First-principles data

Formula & Symmetry & Method & Result \\
\hline
Re$_{3}$Pt$_{4}$ & P6$_{3}$/m & r2SCAN meta-GGA & formation energy -0.2 eV/atom \\
Mn4FeGa3 & P4/mmm & r2SCAN meta-GGA & largest atomic moment 3.31 μB; magnetisation 1.64 T; size of the spin polarisation at Fermi level 14 %; lead of parallel spins over the best other order 27 meV per magnetic atom \\
Zn$_{3}$WN$_{4}$ & Pnma & HSE06 hybrid DFT & volume 13 Å³/atom \\
LiZn$_{2}$AlO$_{4}$(010) & Pmn2$_{1}$ & r2SCAN meta-GGA & surface energy 1.2 J/m2 \\